Computed values

cubic Ca3ZnO4 (Pm-3m, No. 221) by DFT-PBEsol -> calculated min. direct gap 1.165 eV